DFT results

With ωB97X-D3(BJ), we obtain for the gas-phase oxidative addition CuCp + CH3OH → CuH(CH3O)Cp an activation entropy at 298 K and 1 bar (from separated reactants, singlet path) of -141.9 J/(mol K) and a zero-point contribution to the activation enthalpy (from separated reactants, singlet path) of -8.3 kJ/mol.
Calculations on the reaction of Pt(CH3)(OH)(CO)2 with H2O to form Pt(OH)2(CO)2 and CH4 in the gas phase with ωB97X-D3(BJ) yield an activation entropy at 298 K and 1 bar (from separated reactants, singlet path) of -148.0 J/(mol K) and a zero-point contribution to the activation enthalpy (from separated reactants, singlet path) of -5.5 kJ/mol.